First-principles data

| Formula | Space group | expt. | Functional | Calculated band gap [eV] |
|---|---|---|---|---|
| hexagonal GaN | - | band gap = 3.3 eV (0 K, direct) | HLE17 | 2.42 |
| TiNbMo | P3m1 | - | OFR2 | 0.00 |